Relaxed structures from a DFT study of the reaction O-Ti(NEtMe)3* + H2O → O-Ti(NEtMe)2(OH)* + HNEtMe (co-reactant's ligand exchange; following O-H* + Ti(NEtMe)4 → O-Ti(NEtMe)3* + HNEtMe; the grafted Ti is bonded to one O of the surface) on hydroxylated anatase TiO2(001), with 4.7 terminal OH per nm²

They can include metastable forms and reference structures, such as a clean host or a free molecule. Learned potentials proposed many of the starting structures, and made any amorphous part.

A slab (C9H37N3O79Ti37), relaxed in r2SCAN+rVV10 with the first 63 atoms held:
165
Lattice="11.3252 0 0 0 11.3252 0 0 0 30" pbc="T T F"
H 8.209 0.358 6
H 1.219 0.565 6.51
H 5.074 3.08 6.616
O 7.602 0.597 6.709
H 11.316 2.146 6.725
O 0.296 0.587 6.818
O 3.492 0.589 6.821
H 3.692 1.567 6.768
H 7.426 2.144 6.76
O 11.254 3.138 6.788
O 4.137 3.077 6.883
O 7.269 3.125 6.881
O 0.017 5.879 7.621
O 3.733 5.895 7.627
O 7.56 5.909 7.598
O 11.28 9.149 7.622
O 3.805 9.166 7.598
O 7.571 9.197 7.658
Ti 11.31 4.165 8.206
Ti 3.755 10.856 8.22
Ti 7.536 10.867 8.233
Ti 3.772 4.221 8.28
Ti 7.527 4.213 8.252
Ti 11.322 10.812 8.269
Ti -0.001 7.499 8.414
Ti 3.772 7.538 8.405
Ti 7.549 7.511 8.417
O 9.453 11.131 8.65
O 5.666 11.151 8.643
O 1.91 3.917 8.657
O 9.411 4.004 8.693
O 5.644 4.198 8.778
O 5.663 7.532 8.775
O 9.434 7.519 8.785
O 1.884 7.566 8.78
O 1.871 10.9 8.752
O 3.765 3.738 10.233
O 7.541 3.722 10.218
O 11.323 3.737 10.187
O 7.551 11.246 10.197
O 11.315 11.25 10.237
O 3.781 11.277 10.204
O 3.774 7.502 10.328
O 7.546 7.479 10.333
O 11.324 7.494 10.337
Ti 1.874 3.714 10.639
Ti 9.431 3.734 10.633
Ti 5.655 11.305 10.639
Ti 9.438 11.298 10.65
Ti 5.659 3.75 10.664
Ti 1.887 7.501 10.727
Ti 5.658 7.518 10.728
Ti 9.437 7.51 10.728
Ti 1.89 11.271 10.658
O 1.876 1.839 11.058
O 5.665 1.846 11.06
O 9.434 1.844 11.06
O 1.883 5.615 11.093
O 5.657 5.632 11.125
O 9.435 5.617 11.103
O 1.894 9.389 11.119
O 5.66 9.404 11.093
O 9.427 9.398 11.096
O 5.646 11.284 12.6
O 9.456 11.299 12.644
O 1.868 3.723 12.675
O 5.671 3.723 12.693
O 9.424 3.727 12.68
O 1.884 7.51 12.673
O 5.655 7.516 12.698
O 9.426 7.51 12.683
O 1.869 11.294 12.657
Ti 1.875 9.412 13.042
Ti 5.653 9.409 13.029
Ti 9.438 9.417 13.03
Ti 5.649 1.827 13.072
Ti 1.865 1.854 13.121
Ti 9.459 1.867 13.111
Ti 1.876 5.606 13.094
Ti 5.66 5.589 13.119
Ti 9.424 5.602 13.117
O 3.767 9.421 13.432
O 7.546 9.42 13.417
O 11.32 9.388 13.435
O 7.561 1.808 13.507
O 3.766 1.85 13.52
O 3.774 5.621 13.53
O 11.314 5.612 13.533
O 11.314 1.849 13.579
O 7.532 5.631 13.569
O 5.668 1.384 14.948
O 1.888 5.997 14.999
O 1.88 9.39 14.996
O 5.66 9.428 14.977
O 9.431 9.388 14.976
O 1.902 1.649 15.085
O 9.406 1.713 15.128
O 5.63 5.763 15.12
O 9.436 5.878 15.059
Ti 3.77 9.403 15.349
Ti 7.546 9.386 15.333
Ti 7.538 1.365 15.442
Ti 11.318 9.389 15.364
Ti 3.789 1.388 15.487
Ti 3.765 6.073 15.485
Ti 7.548 6.059 15.545
Ti 11.322 6.077 15.493
Ti 0.004 1.434 15.612
O 3.804 7.747 16.122
O 7.524 7.759 16.138
O 3.757 11.029 16.148
O 7.586 11.035 16.117
O 11.301 11.04 16.144
O 11.305 7.762 16.169
O 0.167 4.935 16.84
O 4.145 2.476 16.856
O 7.095 2.482 16.875
H 0.098 3.935 16.89
H 7.369 4.066 16.944
O 3.415 4.931 16.904
H 3.882 3.438 16.956
O 7.602 5.029 16.991
O 0.078 2.383 17.093
H 6.137 2.454 17.084
H 2.47 4.899 17.132
H 9.124 0.724 17.972
H 1.466 0.158 18.11
H 8.414 2.742 18.093
H 3.134 0.624 18.438
H 9.11 4.062 18.463
O 9.138 3.112 18.629
H 9.401 10.462 18.632
C 9.187 0.18 18.92
C 2.153 0.475 18.898
H 10.589 6.105 19.029
H 7.049 11.198 18.97
Ti 11.236 2.254 19.087
H 1.345 4.675 19.145
C 7.838 0.244 19.63
N 1.672 1.676 19.557
H 4.452 2.038 19.562
H 3.67 3.62 19.566
H 0.687 6.992 19.573
H 2.242 10.97 19.615
N 10.308 0.696 19.69
C 11.315 6.194 19.839
H 7.603 1.271 19.915
C 0.744 4.882 20.039
C 3.863 2.729 20.167
N 11.226 3.729 20.291
H 10.946 10.113 20.34
H 7.835 10.955 20.532
C 2.551 2.098 20.632
H 10.792 6.497 20.748
C 10.734 11.118 20.737
H 1.464 5.004 20.867
H 4.466 3.02 21.03
H 0.31 0.172 21.217
H 2.785 1.225 21.264
H 2.01 2.807 21.259
C 10.481 3.789 21.528
H 9.706 4.567 21.511
H 9.967 11.005 21.514
H 9.983 2.837 21.709
H 11.144 4.004 22.381

A slab (C6H28N2O79Ti37), relaxed in r2SCAN+rVV10 with the first 63 atoms held:
152
Lattice="11.3252 0 0 0 11.3252 0 0 0 30" pbc="T T F"
H 8.209 0.358 6
H 1.219 0.565 6.51
H 5.074 3.08 6.616
O 7.602 0.597 6.709
H 11.316 2.146 6.725
O 0.296 0.587 6.818
O 3.492 0.589 6.821
H 3.692 1.567 6.768
H 7.426 2.144 6.76
O 11.254 3.138 6.788
O 4.137 3.077 6.883
O 7.269 3.125 6.881
O 0.017 5.879 7.621
O 3.733 5.895 7.627
O 7.56 5.909 7.598
O 11.28 9.149 7.622
O 3.805 9.166 7.598
O 7.571 9.197 7.658
Ti 11.31 4.165 8.206
Ti 3.755 10.856 8.22
Ti 7.536 10.867 8.233
Ti 3.772 4.221 8.28
Ti 7.527 4.213 8.252
Ti 11.322 10.812 8.269
Ti -0.001 7.499 8.414
Ti 3.772 7.538 8.405
Ti 7.549 7.511 8.417
O 9.453 11.131 8.65
O 5.666 11.151 8.643
O 1.91 3.917 8.657
O 9.411 4.004 8.693
O 5.644 4.198 8.778
O 5.663 7.532 8.775
O 9.434 7.519 8.785
O 1.884 7.566 8.78
O 1.871 10.9 8.752
O 3.765 3.738 10.233
O 7.541 3.722 10.218
O 11.323 3.737 10.187
O 7.551 11.246 10.197
O 11.315 11.25 10.237
O 3.781 11.277 10.204
O 3.774 7.502 10.328
O 7.546 7.479 10.333
O 11.324 7.494 10.337
Ti 1.874 3.714 10.639
Ti 9.431 3.734 10.633
Ti 5.655 11.305 10.639
Ti 9.438 11.298 10.65
Ti 5.659 3.75 10.664
Ti 1.887 7.501 10.727
Ti 5.658 7.518 10.728
Ti 9.437 7.51 10.728
Ti 1.89 11.271 10.658
O 1.876 1.839 11.058
O 5.665 1.846 11.06
O 9.434 1.844 11.06
O 1.883 5.615 11.093
O 5.657 5.632 11.125
O 9.435 5.617 11.103
O 1.894 9.389 11.119
O 5.66 9.404 11.093
O 9.427 9.398 11.096
O 1.881 11.283 12.649
O 5.656 11.295 12.625
O 9.437 11.295 12.637
O 1.893 3.721 12.672
O 5.655 3.726 12.692
O 9.423 3.726 12.684
O 1.893 7.496 12.69
O 5.654 7.519 12.696
O 9.429 7.521 12.663
Ti 1.887 9.403 13.037
Ti 5.657 9.418 13.028
Ti 9.429 9.417 13.026
Ti 1.882 1.845 13.102
Ti 5.66 1.844 13.106
Ti 9.43 1.859 13.112
Ti 1.894 5.59 13.118
Ti 5.652 5.596 13.119
Ti 9.43 5.607 13.087
O 3.771 9.401 13.431
O 7.544 9.417 13.426
O 11.32 9.382 13.423
O 3.77 1.824 13.531
O 11.321 1.84 13.533
O 7.539 5.625 13.525
O 11.323 5.599 13.529
O 7.544 1.827 13.552
O 3.78 5.614 13.577
O 9.422 6.059 14.974
O 1.883 9.396 14.988
O 9.433 9.399 14.982
O 5.655 9.453 14.981
O 1.882 1.599 15.054
O 5.646 1.577 15.053
O 9.443 1.637 15.067
O 1.869 5.841 15.072
O 5.691 5.806 15.109
Ti 3.772 9.386 15.35
Ti 7.544 9.417 15.348
Ti 11.321 9.378 15.335
Ti 3.777 1.377 15.513
Ti 7.543 1.407 15.545
Ti 11.321 1.403 15.519
Ti 7.55 6.102 15.477
Ti 11.309 6.073 15.475
Ti 3.77 6.045 15.557
O 0.007 7.757 16.15
O 3.785 7.76 16.143
O 7.51 7.777 16.137
O 11.319 11.041 16.106
O 3.729 11.036 16.153
O 7.571 11.036 16.169
O 11.031 4.943 16.83
H 11.176 3.958 16.877
O 7.946 4.961 16.873
O 0.038 2.395 17.037
O 7.52 2.417 16.989
O 3.757 2.456 16.971
H 7.574 3.41 17.029
H 3.803 4.02 17.01
H 8.91 4.916 17.018
O 3.76 5.02 16.983
H 3.219 2.226 17.774
H 9.73 10.539 18.14
H 1.574 9.85 18.151
H 9.285 0.88 18.487
H 0.08 8.956 18.482
Ti 0.4 1.988 18.849
C 0.947 9.431 18.941
C 9.768 11.317 18.91
O 2.239 2.07 19.123
H 0.747 4.639 19.112
H 9.632 5.397 19.064
N 11.129 0.29 19.321
H 1.518 8.65 19.448
H 10.785 6.589 19.664
H 2.666 2.59 19.809
H 9.166 10.993 19.769
C 10.326 5.622 19.874
C 0.543 10.52 19.929
N 10.898 3.182 20.041
C 0.08 4.551 19.979
H 1.44 10.937 20.395
H 11.257 10.087 20.734
H 9.758 5.71 20.801
H 9.003 3.469 20.934
H 0.696 4.744 20.873
C 9.947 2.939 21.103
H 9.732 1.874 21.171
H 10.348 3.273 22.071
